{"formula": "amorphous In-Ga mixed oxide with a molar In-to-Ga ratio of 2:1", "case": "O atom (bonded to 1 In and 2 Ga; 2.93 Å from the defect) at an O vacancy (charge 0; the missing O was bonded to 1 In and 2 Ga; nearest metals Ga at 1.5 Å, In at 2.1 Å, Ga at 2.1 Å, In at 3.0 Å and In at 3.5 Å)", "xc": "HSE06 on r2SCAN geometries", "remark": "such values missed their lab check; a learned potential made the glass", "¹⁷O quadrupole coupling C_Q (eQV_zz/h) [MHz]": 6.23}
{"formula": "amorphous In-Zn mixed oxide with a molar In-to-Zn ratio of 1:5", "case": "O atom (bonded to 1 In and 3 Zn; 3.33 Å from the defect) at interstitial H (charge -1; as H on metal; nearest metals Zn at 1.7 Å, Zn at 1.7 Å, Zn at 2.9 Å, Zn at 3.1 Å and Zn at 3.2 Å)", "xc": "LAK on r2SCAN geometries", "remark": "such values missed their lab check; a learned potential made the glass; usually not the lowest form at this charge", "¹⁷O quadrupole coupling C_Q (eQV_zz/h) [MHz]": 4.34}
{"formula": "In-Ga-Zn oxide (amorphous, 2:3:1 metal atomic ratio)", "case": "O atom (bonded to 2 In and 2 Ga; 2.81 Å from the defect) at an O vacancy with one H 2.1 Å away (charge -1; as H on metal; the missing O was bonded to 1 In and 2 Ga; the metals nearest to the vacant site are Ga at 1.6 Å, Ga at 1.6 Å, In at 2.3 Å, Ga at 3.5 Å and Ga at 3.8 Å)", "xc": "LAK on r2SCAN geometries", "remark": "such values missed their lab check; a learned potential made the glass; metals trap two of the electrons, and in HSE06 such forms are almost never as stable as charge +1", "¹⁷O quadrupole coupling C_Q (eQV_zz/h) [MHz]": -3.58}
{"formula": "amorphous In-Ga mixed oxide with a molar In-to-Ga ratio of 3:1", "case": "O atom (bonded to 4 In; to 5 In without the defect; 2.74 Å from the defect) at an O vacancy holding one H (charge +1; as H on metal; the missing O was bonded to 3 In and 1 Ga; nearest metals Ga at 1.8 Å, In at 2.2 Å, In at 2.3 Å, In at 2.8 Å and Ga at 3.4 Å)", "xc": "HSE06 on r2SCAN geometries", "remark": "such values missed their lab check; a learned potential made the glass", "¹⁷O quadrupole coupling C_Q (eQV_zz/h) [MHz]": -2.01}
{"formula": "Ga2O3 (amorphous)", "case": "O atom (bonded to 3 Ga; 2.86 Å from the defect) at an O vacancy holding one H (charge -1; as H on metal; the missing O was bonded to 3 Ga; nearest metals Ga at 1.4 Å, Ga at 1.5 Å, Ga at 2.6 Å, Ga at 2.8 Å and Ga at 3.4 Å)", "xc": "DFT (r2SCAN)", "remark": "such values missed their lab check; a learned potential made the glass; the structure isn't a minimum in HSE06; metals trap two of the electrons", "¹⁷O quadrupole coupling C_Q (eQV_zz/h) [MHz]": 4.25, "ηQ": 0.73}
{"formula": "In-Ga-Zn oxide (amorphous, 1:2:1 metal atomic ratio)", "case": "O atom (bonded to 1 In and 2 Ga; to 1 In, 2 Ga and 1 Zn without the defect; 3.48 Å from the defect) at interstitial H (charge -1; as a hydroxyl; nearest metals Zn at 2.2 Å, Ga at 2.2 Å, In at 2.7 Å, Zn at 2.8 Å and Ga at 3.1 Å)", "xc": "HSE06 on r2SCAN geometries", "remark": "such values missed their lab check; a learned potential made the glass; metals trap two of the electrons, and in HSE06 such forms are almost never as stable as charge +1", "¹⁷O quadrupole coupling C_Q (eQV_zz/h) [MHz]": 5.73}
{"formula": "In-Ga-Zn oxide (amorphous, 2:1:3 metal atomic ratio)", "case": "O atom (bonded to 2 Ga and 1 Zn at 1.82 to 1.94 Å), quenched structure 3, no defects", "xc": "LAK on r2SCAN geometries", "remark": "such values missed their lab check; a learned potential made the glass", "¹⁷O quadrupole coupling C_Q (eQV_zz/h) [MHz]": 4.82}
{"formula": "amorphous In-Ga-Zn oxide (In:Ga:Zn = 2:1:1)", "case": "O atom (bonded to 1 In, 2 Ga and 1 Zn; 2.78 Å from the defect) at an O vacancy (charge +2; the missing O was bonded to 2 In and 1 Ga; nearest metals In at 2.0 Å, In at 2.3 Å, Ga at 2.5 Å, In at 3.1 Å and In at 3.4 Å)", "xc": "HSE06 on r2SCAN geometries", "remark": "such values missed their lab check; a learned potential made the glass; includes a lasting rearrangement of the glass", "¹⁷O quadrupole coupling C_Q (eQV_zz/h) [MHz]": 2.69}
{"formula": "amorphous In-Ga mixed oxide with a molar In-to-Ga ratio of 1:2", "case": "O atom (bonded to 2 In and 1 Ga; 3.82 Å from the defect) at an O vacancy holding two H (charge 0; as two H on metals; the missing O was bonded to 2 Ga; nearest metals Ga at 1.7 Å, Ga at 1.9 Å, Ga at 2.6 Å, In at 3.4 Å and In at 3.5 Å)", "xc": "DFT (r2SCAN)", "remark": "such values missed their lab check; a learned potential made the glass; includes a lasting rearrangement of the glass", "¹⁷O quadrupole coupling C_Q (eQV_zz/h) [MHz]": 5.23, "ηQ": 0.09}
{"formula": "In-Ga-Zn oxide (amorphous, 1:3:2 metal atomic ratio)", "case": "O atom (bonded to 3 Ga and 1 Zn at 1.94 to 2.09 Å), quenched structure 6, no defects", "xc": "LAK on r2SCAN geometries", "remark": "such values missed their lab check; a learned potential made the glass; the sign means little, as η is near 1", "¹⁷O quadrupole coupling C_Q (eQV_zz/h) [MHz]": -2.46}
{"formula": "In-Ga-Zn oxide (amorphous, 1:4:1 metal atomic ratio)", "case": "O atom (bonded to 3 Ga; 3.61 Å from the defect) at an O vacancy holding two H (charge +2; as one H on metal and a hydroxyl; the missing O was bonded to 1 In, 1 Ga and 2 Zn; nearest metals Zn at 1.9 Å, Zn at 2.0 Å, Ga at 2.2 Å, In at 2.4 Å and Ga at 3.5 Å)", "xc": "LAK on r2SCAN geometries", "remark": "such values missed their lab check; a learned potential made the glass; the structure isn't a minimum in HSE06", "¹⁷O quadrupole coupling C_Q (eQV_zz/h) [MHz]": 5.25}
{"formula": "amorphous Ga-Zn oxide (Ga:Zn = 1:1)", "case": "O atom (bonded to 2 Ga and 2 Zn at 1.99 to 2.05 Å), defect-free, quenched sample 4", "xc": "LAK on r2SCAN geometries", "remark": "such values missed their lab check; a learned potential made the glass; the sign means little, as η is near 1", "¹⁷O quadrupole coupling C_Q (eQV_zz/h) [MHz]": 2.38}
{"formula": "amorphous In-Ga-Zn oxide (In:Ga:Zn = 10:1:1)", "case": "O atom (bonded to 3 In and 1 Ga; 3.53 Å from the defect) at interstitial H (charge -1; as H on metal; nearest metals In at 1.8 Å, Ga at 2.3 Å, In at 2.9 Å, In at 2.9 Å and In at 3.7 Å)", "xc": "LAK on r2SCAN geometries", "remark": "such values missed their lab check; a learned potential made the glass; usually not the lowest form at this charge", "¹⁷O quadrupole coupling C_Q (eQV_zz/h) [MHz]": -1.54}
{"formula": "In-Ga-Zn oxide (amorphous, 1:3:6 metal atomic ratio)", "case": "O atom (bonded to 1 In, 1 Ga and 1 Zn; 3.78 Å from the defect) at an O vacancy holding one H (charge +1; as H on metal; the missing O was bonded to 3 In and 1 Zn; nearest metals In at 2.2 Å, In at 2.5 Å, Zn at 2.5 Å, In at 2.5 Å and In at 3.0 Å)", "xc": "LAK on r2SCAN geometries", "remark": "such values missed their lab check; a learned potential made the glass", "¹⁷O quadrupole coupling C_Q (eQV_zz/h) [MHz]": 4.20}
{"formula": "amorphous In-Ga oxide (In:Ga = 1:5)", "case": "O atom (bonded to 1 In and 2 Ga; 2.76 Å from the defect) at an O vacancy (charge +2; the missing O was bonded to 1 In and 2 Ga; nearest metals Ga at 2.1 Å, Ga at 2.4 Å, In at 2.5 Å, Ga at 3.6 Å and Ga at 3.6 Å)", "xc": "DFT (r2SCAN)", "remark": "such values missed their lab check; a learned potential made the glass; includes a lasting rearrangement of the glass", "¹⁷O quadrupole coupling C_Q (eQV_zz/h) [MHz]": 5.38, "ηQ": 0.61}
{"formula": "In-Ga-Zn oxide (amorphous, 3:2:1 metal atomic ratio)", "case": "O atom (bonded to 2 In, 1 Ga and 1 Zn at 2.01 to 2.11 Å), quenched structure 7, no defects", "xc": "LAK on r2SCAN geometries", "remark": "such values missed their lab check; a learned potential made the glass", "¹⁷O quadrupole coupling C_Q (eQV_zz/h) [MHz]": 2.28}